Computed values

When Rb3Sc2TiTe6 (space group C2/m) is calculated with r²SCAN+rVV10, the ⟨V_Bader⟩(Rb) is 29.0 Å^3, the ⟨V_Bader⟩(Sc) is 12.0 Å^3, the ⟨V_Bader⟩(Ti) is 12.5 Å^3 and the ⟨V_Bader⟩(Te) is 45.4 Å^3. When Au9ZnIn2 (space group P-1) is calculated with r2SCAN, the ⟨V_Bader⟩(Au) is 20.2 Å^3, the ⟨V_Bader⟩(Zn) is 13.2 Å^3 and the ⟨V_Bader⟩(In) is 16.7 Å^3. When La3SbSe2 (space group Immm) is calculated with r²SCAN+rVV10, the ⟨V_Bader⟩(La) is 23.9 Å^3, the ⟨V_Bader⟩(Sb) is 42.0 Å^3 and the ⟨V_Bader⟩(Se) is 34.2 Å^3. When CaLaMg4Pt2 (space group Amm2) is calculated with r2SCAN, the ⟨V_Bader⟩(Ca) is 15.5 Å^3, the ⟨V_Bader⟩(La) is 26.4 Å^3, the ⟨V_Bader⟩(Mg) is 12.6 Å^3 and the ⟨V_Bader⟩(Pt) is 46.1 Å^3.